Simulation summary

formula	symmetry	functional	remark	result	observed
Ca3AgAl3Sn2	#189	r2SCAN meta-GGA	-	L* (CIELAB colour) 81; CIELAB a* 2; CIE 1976 b* coordinate 3; C* 3	-
Rb2Tc3Se6	#15	r2SCAN+rVV10	-	mean Bader atomic volume of rubidium 26.6 Å^3; mean Bader atomic volume of technetium 13.6 Å^3; mean Bader atomic volume of selenium 30.2 Å^3	-
MgHf2Ti	#123	r2SCAN meta-GGA	metallic, and in good metals electrons carry most of the heat	B/G 1.85; longitudinal wave speed cL 4.07 km s⁻¹; transverse wave speed cT 2.28 km s⁻¹; Debye sound velocity vD 2.54 km s⁻¹; Debye temperature TD 274 K; minimum lattice thermal conductivity κ_min 0.63 W m⁻¹ K⁻¹	-
ZrAg2Zn	F-43m	r2SCAN meta-GGA	-	shortest Ag–Ag distance 2.83 Å; Zr–Ag nearest-neighbor distance 2.83 Å; Zr–Zn nearest-neighbor distance 2.83 Å	-
Y2MnC4	#2	r2SCAN meta-GGA	-	DOS(EF) 0.26 per eV per atom	-
Y2AuGe2	#127	r2SCAN meta-GGA	-	plasma frequency ωp 3.76 eV; r.m.s. Fermi speed 5.25 ×10⁵ m/s; figure of merit ρ0λ 19.4 ×10⁻¹⁶ Ω m²; minimum plasma frequency 3.56 eV; maximum plasma frequency 3.86 eV; ρ × λ (best axis) 18.1 ×10⁻¹⁶ Ω m²	-
Ba2RhAgGa	#129	r2SCAN meta-GGA	-	calculated Eg 0.0 eV	-
Ca2Al(OH)6Br·2H2O	#2	r2SCAN+rVV10 shifted to the HSE06 gap	-	long-wavelength refractive index 1.58; ε∞ 2.51; RI at 589 nm 1.60; birefringence in the long-wavelength limit 0.046; birefringence (λ = 589 nm) 0.048; constringence 56	Ca4Al2O6Br2(H2O)10 (hexagonal): refractive index 1.546 (at 589 nm, along c)
Tb2AlGe3	#62	r2SCAN meta-GGA	-	mean atomic volume 21 Å³ per atom	-
BiMnVO5	P-1	r2SCAN+U	-	shear modulus 30.1 GPa; Young's modulus 76.1 GPa; Poisson's ratio ν 0.26; volumetric mass density 5.80 g/cm3; bulk modulus (K) 50.6 GPa; Ranganathan–Ostoja-Starzewski anisotropy index 2.2	-
YBiO3	Pnma	r2SCAN meta-GGA	-	elastic modulus c11 213 GPa; elastic modulus c12 75.1 GPa; elastic modulus c13 83.7 GPa; elastic modulus c22 179 GPa; elastic modulus c23 96.0 GPa; elastic modulus c33 206 GPa	-
Sc6IrCu5	#65	r2SCAN meta-GGA	-	volume-normalised absorption cross-section of a small spherical particle in water over 400–700 nm 24 μm²/μm³; volume-normalised absorption cross-section of a small spherical particle in water over 700–1350 nm 9.1 μm²/μm³	-
Ba2Sr3Sb4	P21/c	r2SCAN meta-GGA	-	non-SOC r2SCAN band gap 0.53 eV	-
CsPuH2F6	#15	r2SCAN meta-GGA	-	electron effective mass for density of states calculations 25 m0; conduction band effective density of states Nc at 300 K 3.1e+21 per cm³; separation between the lowest conduction band and the next one of the same spin 0.06 eV; valence-band density-of-states effective mass 26 m0; effective density of states in the valence band at 300 K 3.3e+21 per cm³; E(VB) − E(VB−1) in the spin channel of the valence-band maximum 0.02 eV	-
Mn2NiRhN	#123	r2SCAN meta-GGA	-	real part of the dielectric function at 633 nm 1.6; ε2 at 633 nm 22	-
Mg2Ni3In2	R3m	r2SCAN meta-GGA	-	Ni 3d partial density of states at the Fermi level per eV per Ni atom 0.37; In 5s partial density of states at the Fermi level per eV per In atom 0.051; In 5p partial density of states at the Fermi level per eV per In atom 0.39	-
(H3O)2H2P2O6	#56	r2SCAN+rVV10	-	heat of formation -1.4 eV/atom	-
V6O5F19	P1	r2SCAN+U+rVV10	-	conduction-band mass along the layers 6.3 m0; electron effective mass for density of states calculations 11 m0; conduction band effective density of states Nc at 300 K 8.9e+20 per cm³; separation between the lowest conduction band and the next one of the same spin 0.03 eV; effective mass of holes 14 m0; hole effective mass parallel to the layers 9.3 m0	-
Mo2CuAl5	#123	r2SCAN meta-GGA	-	zz component of the Cu electric-field-gradient tensor in its principal axis system 3.99 ×10²¹ V/m²; EFG asymmetry parameter η at the Cu site 0.00; Cu quadrupolar coupling magnitude 21.2 MHz; highest pure quadrupole resonance frequency of copper 10.6 MHz	-
YbAl2S4 (ytterbium thioaluminate)	#66	r2SCAN meta-GGA	-	elastic modulus c11 150 GPa; elastic modulus c12 22.9 GPa; elastic modulus c13 24.0 GPa; elastic modulus c22 72.2 GPa; elastic modulus c23 20.4 GPa; elastic modulus c33 78.2 GPa	-
beta-barium aluminum pentafluoride	-	r2SCAN meta-GGA	-	valence-band separation Ev1 − Ev2 0.00 eV	-
Mg4SnSi	R-3m	r2SCAN meta-GGA	-	ab-plane effective electron mass 0.21 m0; me* along c 0.68 m0	Mg2Si0.5Sn0.5 (alloy, Fm-3m): electron mass 0.9 m_e (1.9e+20 carriers per cm³, density-of-states, from Sommerfeld coefficient, Sb-doped (y = 0.01), low-temperature heat capacity), electron mass 0.9 m_e (polycrystal, 1.9e+20 carriers per cm³, density-of-states, n-type, Sb-doped, two conduction bands, low-temperature heat capacity)
YAgSn2	#123	r2SCAN meta-GGA	-	resistivity–mean free path product along the worst axis 14.8 ×10⁻¹⁶ Ω m²	-
SrIn2SnCl6	#146	r2SCAN+rVV10	-	Cl 3p orbital occupancy per atom 5.5; DOS-weighted average of E − E_VBM over occupied Cl 3p states -2.75 eV	-